Simulation summary

crystal	space group	system	method	volume [Å³/atom]
CaRuPb2O6	R-3, No. 148	R-3 ordering, 50% unlike pairs	MACE-MPA-0 (machine-learned potential)	14.7
BaMnAlIn2	P4/mmm	-	r²SCAN	24.8
Ag7Cu3	C2/m, No. 12	-	HSE	16.1
LiTaS3	Pnma, No. 62	(010) biaxial strain, ε = +1%	PET-OMAD-S (machine-learned potential)	18.2